| compound | space group | functional | remark | total magnetic moment per atom [μB/atom] |
|---|---|---|---|---|
| YCo3B2 | P6/mmm | DFT-PBE | - | 0.00 |
| Na2MgSn | P63/mmc | DFT-PBE | - | 0.00 |
| calcite-type indium borate | - | DFT-PBE | - | 0.00 |
| Tl2Sn(BO3)2 | R-3m | DFT-HSE06 | - | 0.00 |
| Cu$_4$AsTe$_3$ | Cmm2 | DFT-PBEsol | - | 0.00 |
| YbIBr | P3m1 | r2SCAN+rVV10 | - | 0.00 |
| lithium zirconium antimonide (LiZr$_3$Sb$_5$) | P6$_3$/mcm | DFT-r2SCAN | - | 0.00 |
| thallium lanthanum fluoride (TlLaF$_6$) | P1 | DFT-r2SCAN | - | 0.00 |
| Na2CdO2 | Cc | DFT-HSE06 | - | 0.00 |
| Mn2FeMoO6 | P1, #1 | r2SCAN+U | - | 0.40 |
| PdAsSe | P2$_1$3 | DFT-r2SCAN | - | 0.00 |
| alpha-sodium cobalt oxide | - | r2SCAN+U | - | 0.00 |
| calcium nickel oxide (CaNi$_2$O$_4$) | Imma | r2SCAN+U | the magnetic order is undecided | 0.29 |
| base-centered orthorhombic (BCO) nitinol | - | DFT-PBE | - | 0.00 |
| SbAs$_3$Se$_6$ | P1 | r2SCAN+D4 | - | 0.00 |
| ZnNi(CN)$_2$ | R3m | DFT-r2SCAN | the magnetic order is undecided | 0.17 |